Calculated properties

Nb2BS2 [R-3m]
functional: DFT-PBE
density ρ: 5.21 g/cm3
signed distance to the hull of all other phases (positive above): 235 meV/atom
cohesive energy per atom: 6.07 eV/atom
total DOS at the Fermi energy: 0.57 per eV per atom

tetragonal Al5Fe4Nb [P4/nmm]
functional: DFT-r2SCAN
density ρ: 5.98 g/cm3
signed distance to the hull of all other phases (positive above): 86 meV/atom
cohesive energy per atom: 4.55 eV/atom

tetragonal CoMg2H5 [I4mm]
functional: DFT-r2SCAN
density ρ: 2.92 g/cm3
signed distance to the hull of all other phases (positive above): 12 meV/atom
cohesive energy per atom: 2.77 eV/atom
measured: CoMg2H5 (P4/nmm): density 2.82 g/cm³

tetragonal Ru2TcLiSi2 [I4/mmm]
functional: DFT-r2SCAN
density ρ: 8.14 g/cm3
cohesive energy per atom: 5.36 eV/atom
total DOS at the Fermi energy: 0.544 per eV per atom